| Crystal | Space group | System | Method | Calculated band gap [eV] |
|---|---|---|---|---|
| ordered Zr0.8Ti0.2Mg | P4/mmm | - | DFT (PBEsol) | 0.0 |
| HfNbF6 | P4/mmm | P4/mmm order with 67% unlike pairs | DFT (PBEsol) | 0.0 |
| Sn2Zn3Te2O3 | P1 | - | DD-r2SCANH | 1.3 |
| Ga3AlN3P | R3m | -1.5% biaxial strain in the (0001) plane, other dimensions held | B3PW91 | 1.3 |
| W3MoO12 | I4mm | at 6 GPa | HSE06 hybrid DFT | 1.5 |
| Ti4MoCu3 | P4/mmm | -2.4% uniaxial strain along [100] | SCAN+rVV10 | 0.0 |
| C7H7ClN2S | P-1 | at 2 GPa | HSEsol | 4.3 |
| Sn2Ge5Se3Te4 | Cm | - | DFT (PBEsol) | 0.0 |